Simulation summary

formula	symmetry	case	functional	remark	result
Si₄Ge₃Sn	Pmm2	V_{Ge}× (next to 2 Ge and 2 Sn), 32-atom host supercell	LAK	-	theoretical energy gap between occupied and unoccupied states 0.000 eV
Bi₂InSbTe₆	-	Sb_{Te}× (next to 1 Bi and 2 In) in a sheet, 20-atom host supercell	PBE0@PBE	-	theoretical energy gap between occupied and unoccupied states 0.783 eV; total spin magnetic moment of the cell 0.976 Bohr magnetons; maximum spin magnetic moment on a single atom 0.150 Bohr magnetons
Sb2Te3	R-3m	Sn substituting for Sb, under -1% of biaxial strain in the (0001) plane, 1 in 14	revPBE+D3(BJ)	-	theoretical energy gap between occupied and unoccupied states 0.000 eV
GaAlO3	Cm	N substituting for O (next to 3 Ga), 8.33% N	HSE06@PBE	-	theoretical energy gap between occupied and unoccupied states 2.862 eV; total spin magnetic moment of the cell 1 Bohr magnetons; maximum spin magnetic moment on a single atom 0.296 Bohr magnetons
luzonite-type In3GaAs4	P-43m	neutral Ga-on-As antisite, 32-atom cell	DFT-LDA	doubtful: the moment doesn't fit the electron count, so bands are partly filled on this k-mesh	theoretical energy gap between occupied and unoccupied states 0.000 eV
In₄PAs₃	Pmm2	Te_{As} (site 2 of 2), 8.33% Te substitution	DFT (PBEsol)	-	theoretical energy gap between occupied and unoccupied states 0.000 eV
In6Al12CN17	Cm	-	PBE+D3(BJ)	doubtful	theoretical energy gap between occupied and unoccupied states 0.123 eV
Cu2ZnSnS4	I-42m	In substituting for Zn, 1 in 4	DFT (PBE)	-	theoretical energy gap between occupied and unoccupied states 0.000 eV